Calculated properties

pair of neutral Tc and Re atoms in vacuum, lowest state found, head-on (180° c.m. scattering), c.m. energies | scalar-relativistic PBE0 (remark: not checked against measurements; lacks spin-orbit coupling, which matters here) | minimum interatomic separation R_min in a collision at 1 eV 1.686 Å | minimum interatomic separation R_min in a collision at 3 eV 1.637 Å | minimum interatomic separation R_min in a collision at 10 eV 1.523 Å | minimum interatomic separation R_min in a collision at 30 eV 1.366 Å | minimum interatomic separation R_min in a collision at 100 eV 1.153 Å
an isolated pair of neutral Lu and Pb atoms, lowest electronic state found, head-on collision, by centre-of-mass energy | scalar-relativistic r2SCAN (remark: not checked against measurements) | minimum interatomic separation R_min in a collision at 300 eV 1.021 Å | minimum interatomic separation R_min in a collision at 1000 eV 0.777 Å | minimum interatomic separation R_min in a collision at 3000 eV 0.587 Å